With PBEsol, we obtain for Ti2InS4I in P4/mmm, No. 123 a density of states within about 0.2 eV of the Fermi level of 0.758 states/eV per atom. With vdW-DF2, we obtain for CrBiS2Br2 in Pmm2, No. 25 (uniaxial strain ε = +1.2% along [010]) a density of states within about 0.2 eV of the Fermi level of 0.241 states/eV per atom, a spin polarisation near the Fermi level of 99.50 % and a largest spin moment on one atom of 3.190 μB. With PBE, we obtain for PtCu3Al4 in P4/mmm (+1.5% biaxial strain in the (001) plane) a density of states within about 0.2 eV of the Fermi level of 0.260 states/eV per atom. Calculations on WMoN2 in P4/mmm, No. 123 (at a pressure of 2.5 GPa) with PBEsol yield a density of states within about 0.2 eV of the Fermi level of 0.701 states/eV per atom. Calculations on Co2LaGeSi in I4mm, No. 107 (biaxially strained by -2.25% in the (110) plane) with PBEsol yield a density of states within about 0.2 eV of the Fermi level of 0.898 states/eV per atom, an energy relative to the unstrained cell of 12.70 meV/atom and a mean in-plane stress, positive in tension of -5.238 GPa. With PBE, we obtain for Nb2TiN3 in Immm, No. 71 (uniaxial strain ε = -2% along [001]) a density of states within about 0.2 eV of the Fermi level of 0.464 states/eV per atom, an energy relative to the unstrained cell of 4.343 meV/atom and a uniaxial stress, positive in tension of -6.481 GPa. With PBEsol, we obtain for Ti2ZrHfSi4 in Pm, No. 6 (uniaxial strain ε = +1.5% along [010]) (remark: doubtful: the k-mesh, or the interpolation on it, may be too coarse) a density of states within about 0.2 eV of the Fermi level of 0.277 states/eV per atom. With PBEsol, we obtain for Ni3Pd in Cmmm, No. 65 a density of states within about 0.2 eV of the Fermi level of 1.642 states/eV per atom, a spin polarisation near the Fermi level of -78.79 % and a largest spin moment on one atom of 0.727 μB. Calculations on copper(I) gallium oxide in R3m, No. 160 with LDA yield a density of states within about 0.2 eV of the Fermi level of 0.336 states/eV per atom. Calculations on RuMoSi in F-43m, No. 216 with r2SCAN (remark: doubtful) yield a density of states within about 0.2 eV of the Fermi level of 0.099 states/eV per atom. With LDA, we obtain for RuPdZn2 in Pmm2 (+1% biaxial strain in the (010) plane) a density of states within about 0.2 eV of the Fermi level of 0.733 states/eV per atom, a mean Fermi velocity of 3.550 10⁵ m/s, an energy relative to the unstrained cell of 2.138 meV/atom and a mean in-plane stress, positive in tension of 2.686 GPa. With PBE, we obtain for Sn2RbPCl6 in P4/mmm, No. 123 (biaxially strained by -1.2% in the (100) plane) a density of states within about 0.2 eV of the Fermi level of 1.404 states/eV per atom. With r2SCAN, we obtain for Pd4SiGe3 in Pm, No. 6 a density of states within about 0.2 eV of the Fermi level of 0.239 states/eV per atom. Calculations on Mo4N3 in I4/mmm, No. 139 with PBE yield a density of states within about 0.2 eV of the Fermi level of 0.889 states/eV per atom. Calculations on WTiO4 in Cmmm (-3% uniaxial strain along [100]) with PBEsol yield a density of states within about 0.2 eV of the Fermi level of 0.619 states/eV per atom. Calculations on CrTaN2 in R-3m (on the lattice of CrMoN2) with r2SCAN yield a density of states within about 0.2 eV of the Fermi level of 0.418 states/eV per atom, a mean Fermi velocity of 4.970 10⁵ m/s, a spin polarisation near the Fermi level of 29.59 % and a largest spin moment on one atom of 2.613 μB. With WC, we obtain for CuIn in Pm-3m a density of states within about 0.2 eV of the Fermi level of 0.402 states/eV per atom. With r2SCAN, we obtain for HgBa2CuO4 in P4/mmm (+3% biaxial strain in the (001) plane) a density of states within about 0.2 eV of the Fermi level of 0.099 states/eV per atom, an energy relative to the unstrained cell of 16.16 meV/atom and a mean in-plane stress, positive in tension of 4.501 GPa. Calculations on NiIr2HfSi4 in Pm, No. 6 with PW91 yield a density of states within about 0.2 eV of the Fermi level of 0.513 states/eV per atom. With PBE, we obtain for HfSi3C2Ge2 in Cm, No. 8 a density of states within about 0.2 eV of the Fermi level of 0.129 states/eV per atom. With PBE, we obtain for MoTa in Cmmm, No. 65 a density of states within about 0.2 eV of the Fermi level of 0.750 states/eV per atom. With WC, we obtain for PdPtTi2Si4 in Pm, No. 6 (at a pressure of 10 GPa) a density of states within about 0.2 eV of the Fermi level of 0.402 states/eV per atom. Calculations on a two-dimensional crystal of ReWS2Te2 with r2SCAN yield a density of states within about 0.2 eV of the Fermi level of 0.468 states/eV per atom. Calculations on a sheet of HfTiSe4 with PW91+SOC (remark: doubtful) yield a density of states within about 0.2 eV of the Fermi level of 0.143 states/eV per atom.